formula; symmetry; case; functional; theoretical energy band gap [eV]
In2Al2N3As; Pm; -2% biaxial strain in the (001) plane; HSE; 0.00